compound	space group	case	method	remark	result	measured
GeSi2	#8	+1.6% strain along the [010] axis, no transverse cell relaxation	GFN1-xTB (tight binding)	-	harmonic mean of the directional hole effective masses 0.383 m_e; elastic strain energy 2.282 meV/atom; tension-positive uniaxial stress 1.844 GPa	-
BiSbSTe2	#8	biaxially strained by +1.6% in the (100) plane	PBE+D3(BJ)	-	cell parameter a 19.25 Å; cell length b 4.260 Å; unit-cell parameter c 7.391 Å; ρ_calc 6.830 g/cm³; average nearest-neighbor distance ⟨d_NN⟩ 2.926 Å; d_min(S–first shell) 2.717 Å	-
PbSi3C4	P-43m	-	PBE+D3	-	m_e* 0.53 m_e	-
MoSeTe	#187	biaxially strained by +0.5% in the (0001) plane	PBE+D3(BJ)	doubtful	harmonic mean of the directional hole effective masses 1.034 m_e	-
InLiO	#123	biaxially strained by +3% in the (110) plane	rSCAN	-	density of electronic states g(E) within roughly 0.2 eV on either side of the Fermi level 0.134 states/eV per atom; mean in-plane stress σ_∥ (positive = tensile) 4.049 GPa	-
CuInSn2O6	#38	-	r²SCAN	-	cell parameter a 7.962 Å; cell length b 5.640 Å; unit-cell parameter c 5.974 Å; ρ_calc 6.336 g/cm³; average nearest-neighbor distance ⟨d_NN⟩ 2.019 Å	-
VTiCN	#123	ε_[001] = +1%, uniaxial	LDA	doubtful	elastic strain energy 1.734 meV/atom	-
TiN	-	biaxially strained by -1.5% in the (110) plane	PBE	-	calculated band gap E_g 0.00 eV	unstrained TiN (rock-salt (B1), Fm-3m): band gap 0 eV (a metal, no gap)
CuAu-ordered GaAlAs2	#115	+2% biaxial strain in (001), no Poisson relaxation	PBEsol	-	min. optical phonon freq. at Γ (imag. as negative) 86.29 cm^-1	-
Ge3Si3N8	#174	biaxially strained by +2.4% in the (11-20) plane	PBE+D3	-	calculated band gap E_g 2.57 eV	-
HfNiSi	F-43m	+0.75% uniaxial strain along [001]	optB86b-vdW	-	min. optical phonon freq. at Γ (imag. as negative) 238.4 cm^-1	-
In3PAs2	#156	-	MACE-MPA-0 (machine-learned potential)	-	formation energy from the elements -0.24 eV per atom	-
Pb2ZrSnO6	#25	ε_[100] = +1.5%, uniaxial	PBEsol	-	m_e* 0.34 m_e	-
GaTe	-	sheet	HSE06@PBE	-	calculated band gap E_g 2.19 eV	-
Hf2ZrTiO8	#121	-	PBE	-	calculated band gap E_g 3.32 eV	-
InBSb2	#160	-	optB88-vdW	-	Debye temperature from elastic constants 218.1 K	-